Simulation summary

Compound & Space group & System & Functional & Remark & Result \\
\hline
MgCd$_{2}$SSe$_{2}$(11$\bar{2}$0) & P3m1, trigonal & film 3.9 angstroms in thickness & GGA-PBEsol & - & electron affinity 3.8 eV \\
Co-Pd-Ni compound Co$_{2}$Pd$_{3}$Ni & Cm, monoclinic & substitutional Ga impurity at the Ni site (Ga$_{Ni}$), 1 in every 6 substituted & r²SCAN & doubtful: the cells may differ in a second way, such as a distortion that only some of them made, so their differences needn't come from the stated change & lattice constant a 13.45 Å; lattice constant b 2.695 Å; lattice constant c 4.629 Å; mean distance from the doped site to its 12 nearest neighbours 2.661 Å; change in volume per atom 0.809 % \\
Nb-Fe-Ni-Ga compound NbFeNiGa & I$\bar{4}$m2, tetragonal & neutral antisite Fe on the Nb sublattice (Fe$_{Nb}$), 32-atom host supercell, chemical potentials taken from the elemental phases & r2SCAN+rVV10 & doubtful: it includes the strain energy of another functional's geometry & formation energy 0.0 eV \\
Nb4Pt5Ge5 & C2 & - & HSE & - & lattice constant a 6.011 Å; lattice constant b 7.320 Å; lattice constant c 7.320 Å \\
CdSn3Te4 & Pm-3m & - & MACE-MPA-0 (machine-learned potential) & - & volume 32 Å³/atom \\
Cd$_{4}$Se$_{3}$Te & Amm2, orthorhombic & substitutional Sb impurity at the Te site (Sb$_{Te}$), 1 in every 4 substituted & GGA-PBEsol & - & calculated gap between filled and empty levels 0.000 eV \\
rubidium lithium lead chloride (RbLiPbCl$_{6}$) & P312, trigonal & (11$\bar{2}$0) face, film 13.2 angstroms in thickness & HSE & - & ionization energy 7.4 eV \\
Co7Pd2Ni & P3m1 & Cu substituting for Co (site 4 of 7), 14.3% Cu & GGA-PBEsol & - & lattice constant a 2.552 Å; lattice constant c 20.40 Å; mean distance from the doped site to its 12 nearest neighbours 2.569 Å; change in volume per atom 0.762 % \\
BaPdZnSb2 & P4/nmm & (110) surface, 4.8 Å film & HSE & - & work function 3.5 eV \\
RuLaBa$_2$O$_6$ & Fm$\bar{3}$m, cubic & - & PBEsol+DMFT & not the ground state & largest lasting moment of a d shell in the paramagnet 2.395 μB; largest instantaneous moment of a d shell 2.707 μB \\
Ta-V-Fe compound Ta$_{2}$VFe$_{3}$ & R$\bar{3}$m, rhombohedral & substitutional Mn impurity at the vanadium site (Mn$_{V}$), 1 in every 4 substituted & r²SCAN & doubtful & lattice constant a 4.883 Å; lattice constant c 11.95 Å; mean distance from the doped site to its 6 nearest neighbours 2.452 Å; change in volume per atom -0.428 % \\
Pt-Co-Cu-Al compound Pt$_{4}$CoCuAl$_{6}$ & I4/mmm, tetragonal & - & r²SCAN & - & volume 14 Å³/atom \\
hafnium zirconium titanium nitride (HfZr$_{4}$Ti$_{2}$N$_{7}$) & R3m, rhombohedral & substitutional C impurity at the N site (C$_{N}$) (site 2 of 7), x_C = 4.76% & SOGGA11 & - & density of states within about 0.4 eV of the Fermi level 0.356 states/eV per atom \\
Zr5NbB5 & C2/m & - & HSE03 & - & density of states within about 0.4 eV of the Fermi level 0.407 states/eV per atom \\
lanthanum gallium antimonide (La$_{6}$GaSb$_{2}$) & P$\bar{6}$2m, hexagonal & (10$\bar{1}$0) face, film 7.4 angstroms in thickness & SevenNet-l3i5 (machine-learned potential) & - & surface energy 0.5 J/m2 \\
Ga6P3AsSb2 & P3m1 & Se substituting for Sb (site 2 of 2), 1 in 6 & HSE & doubtful: it includes the strain energy of another functional's geometry & substitution energy -0.2 eV \\